RPBE predicts that silicon dioxide in P3$_{1}$21, no. 152 (α-quartz type, under purely uniaxial tensile stress along [10$\bar{1}$0]) (remark: the same calculation in r2SCAN missed its lab check; another distortion may set in much earlier; the crystal gives way abruptly) has an ideal tensile strength (ITS, first local maximum in true stress) of 53.8 GPa.

RPBE//rev-vdW-DF2 predicts that *CH$_{3}$CH$_{2}$NHCH$_{3}$ → *CH$_{3}$NHCH$_{2}$CH$_{2}$ + *H over Ni(111) (remark: not checked against measurements) has a reaction energy for separately adsorbed reactants and products of 0.34 eV.